CsKTl2O2 (space group P-1), neutral Cs interstitial, 36-atom cell, from the pure elements | DFT-PBEsol | E<sub>form</sub> 1.5 eV
Y2TaNbO8 (space group C2), neutral O vacancy (site 4 of 4), 24-atom cell, from the pure elements | RPBE (remark: doubtful: it includes the strain energy of another functional's geometry) | E<sub>form</sub> 5.8 eV
CsCl-type LiHg, H<sub>i</sub> (q = 0) center, 32-atom cell, Hg-rich | DFT (LDA) (remark: doubtful: it includes the strain energy of another functional's geometry) | E<sub>form</sub> 0.2 eV
TiSiC<sub>2</sub> (space group R3m), V<sub>C</sub> (q = 0) center (next to 3 Si and 1 Ti), under -1% of biaxial strain in the (0001) plane (on the ordered crystal's own axes), 64-atom cell, from the pure elements | PET-MAD-S 1.6 (machine-learned potential) | E<sub>form</sub> 1.8 eV
Li<sub>4</sub>NF (space group I4<sub>1</sub>/a), F<sub>i</sub> (q = 0) center, 24-atom cell, from the pure elements | DFT-r2SCAN (remark: doubtful: it includes the strain energy of another functional's geometry) | E<sub>form</sub> -3.8 eV
Bi<sub>2</sub>Te<sub>2</sub>Se (space group R3m), Te<sub>Se</sub> (q = 0) center, 35-atom cell, from the pure elements | PET-OMat-S (machine-learned potential) (remark: doubtful: it includes the strain energy of another functional's geometry) | E<sub>form</sub> 0.3 eV
pyrite-type CdSe<sub>2</sub>, V<sub>Se</sub> (q = 0) center, 24-atom cell, Se-rich | PBE+D3(BJ) (remark: doubtful: it includes the strain energy of another functional's geometry) | E<sub>form</sub> 0.9 eV
Si<sub>2</sub>CGe (space group Pmc2<sub>1</sub>), V<sub>Si</sub> (q = 0) center (site 2 of 2), 32-atom cell, from the pure elements | DFT-PBE | E<sub>form</sub> 1.2 eV
TaWMo<sub>2</sub>N<sub>4</sub> (space group P2/m), W<sub>Mo</sub> (q = 0) center (site 1 of 2), 32-atom cell, from the pure elements | DFT-r2SCAN | E<sub>form</sub> 0.6 eV
KSn<sub>2</sub>Cl<sub>5</sub> (space group Fmmm), V<sub>Cl</sub> (q = 0) center (4-fold site), 32-atom cell, from the pure elements | DFT-r2SCAN (remark: doubtful: it includes the strain energy of another functional's geometry) | E<sub>form</sub> 3.8 eV
ordered In<sub>0.2</sub>Ga<sub>0.8</sub>N (space group I-4), V<sub>N</sub> (q = 0) center (next to 4 Ga), 30-atom cell, from the pure elements | SCAN (remark: doubtful: it includes the strain energy of another functional's geometry) | E<sub>form</sub> 4.1 eV
BaSrHf2O6 (space group Cmmm, orthorhombic), neutral strontium interstitial (Sr_{i}), 30-atom cell, from the pure elements | r²SCAN+D3(BJ)-ATM (remark: doubtful: it includes the strain energy of another functional's geometry) | E<sub>form</sub> 6.6 eV
ordered Pt<sub>2</sub>Ge<sub>0.5</sub>Si<sub>0.5</sub> (space group C2/m), Pt<sub>Ge</sub> (q = 0) center, 24-atom cell, from the pure elements | vdW-DF-C09 (remark: doubtful: it includes the strain energy of another functional's geometry) | E<sub>form</sub> 2.5 eV
ordered In<sub>0.5</sub>Ga<sub>0.5</sub>As (space group P1), V<sub>As</sub> (q = 0) center (site 2 of 6), 24-atom cell, from the pure elements | PBE+D3(BJ) (remark: doubtful: it includes the strain energy of another functional's geometry) | E<sub>form</sub> 2.4 eV
ordered Sc<sub>0.5</sub>In<sub>0.5</sub>N (space group C2/m), Sc<sub>In</sub> (q = 0) center, 32-atom cell, from the pure elements | RPBE (remark: doubtful: it includes the strain energy of another functional's geometry) | E<sub>form</sub> -4.6 eV
LaSc2S4I (space group P4/mmm), neutral S vacancy, 32-atom cell, from the pure elements | DFT-PBE (remark: doubtful: it includes the strain energy of another functional's geometry) | E<sub>form</sub> 2.9 eV
BiSbTe2 (space group P3m1), neutral Bi vacancy (site 1 of 3), 36-atom cell, from the pure elements | SevenNet-l3i5+D3(BJ) (machine-learned potential) | E<sub>form</sub> 1.2 eV
ordered Sc<sub>0.5</sub>Al<sub>0.5</sub>N (space group P3m1), V<sub>Sc</sub> (q = 0) center, 36-atom cell, from the pure elements | PET-OMat-S (machine-learned potential) | E<sub>form</sub> 9.7 eV
TaNb5C6 (space group P-6), neutral Nb vacancy (site 1 of 4), 36-atom cell, from the pure elements | DFT-PBEsol | E<sub>form</sub> 2.8 eV
ordered In<sub>0.5</sub>Ga<sub>0.5</sub>S (space group R3m), Ga<sub>In</sub> (q = 0) center, 28-atom cell, from the pure elements | PBE+D3(BJ) | E<sub>form</sub> -0.4 eV
TaNbC (space group P2/m), C<sub>i</sub> (q = 0) center, 24-atom cell, from the pure elements | PET-OMat-S (machine-learned potential) | E<sub>form</sub> -0.4 eV
diaboleite (H<sub>4</sub>Pb<sub>2</sub>CuO<sub>4</sub>Cl<sub>2</sub>), V<sub>Cl</sub> (q = 0) center (4-fold site), 26-atom cell, from the pure elements | DFT-PBEsol | E<sub>form</sub> 2.7 eV
EuB6 (space group Pm-3m), neutral B interstitial, 28-atom cell, Eu-rich | SevenNet-l3i5 (machine-learned potential) | E<sub>form</sub> 3.3 eV
GaAl<sub>2</sub>N<sub>3</sub> (space group Cm), V<sub>Ga</sub> (q = 0) center (site 2 of 2), 24-atom cell, from the pure elements | DFT-PBE | E<sub>form</sub> 7.1 eV
K<sub>2</sub>GeAs<sub>2</sub> (space group Ibam), V<sub>As</sub> (q = 0) center, 30-atom cell, from the pure elements | DFT-r2SCAN | E<sub>form</sub> 1.7 eV
Hf<sub>2</sub>Zr<sub>2</sub>C<sub>3</sub>N (space group R3m), C<sub>N</sub> (q = 0) center, 32-atom cell, from the pure elements | LAK (remark: doubtful: it includes the strain energy of another functional's geometry) | E<sub>form</sub> 2.0 eV
K<sub>6</sub>MgO<sub>4</sub> (space group P6<sub>3</sub>mc), Li<sub>i</sub> (q = 0) center, 44-atom cell, from the pure elements | MACE-MPA-0 (machine-learned potential) | E<sub>form</sub> 0.2 eV
ordered Zr<sub>0.5</sub>Ti<sub>0.5</sub>Si<sub>2</sub> (space group Amm2), Ti<sub>Zr</sub> (q = 0) center, 30-atom cell, from the pure elements | MACE-MPA-0 (machine-learned potential) | E<sub>form</sub> 0.4 eV
Mo4S5Te3 (space group P3m1), neutral Mo vacancy (site 1 of 4), 36-atom cell, from the pure elements | PET-OMat-S+D3(BJ) (machine-learned potential) | E<sub>form</sub> 3.8 eV
PtCu<sub>3</sub>Al<sub>8</sub> (space group C222), V<sub>Al</sub> (q = 0) center (next to 11 Al, 2 Cu and 2 Pt), 36-atom cell, from the pure elements | DFT-PBEsol | E<sub>form</sub> 1.6 eV
Ru3Al (space group Fm-3m), neutral Al vacancy, 32-atom cell, Al-rich | DFT-r2SCAN (remark: doubtful: it includes the strain energy of another functional's geometry) | E<sub>form</sub> 2.7 eV
ZrWC<sub>2</sub> (space group R-3m), O<sub>i</sub> (q = 0) center, 28-atom cell, from the pure elements | DFT-PBEsol | E<sub>form</sub> 1.8 eV